Simulation summary

Within hybrid DFT (HSE06), the (100) surface of TiNi5Cu2 (I4/mmm) (9.0 Å film) (remark: doubtful: it includes the strain energy of another functional's geometry) is found to have a surface energy γ of 2.13 J/m^2.
the ordered Cd₀.₄Hg₀.₂Zn₀.₄Se(112̄0) surface (R3m) (6.3 Å thick film) was studied in HISS (remark: doubtful: it includes the strain energy of another functional's geometry), where its surface energy γ equals 0.34 J/m^2.